DFT results

1. orthorhombic PtPdGeSi (space group #26): r²SCAN electrical resistivity at 300 K 20.1 uOhm cm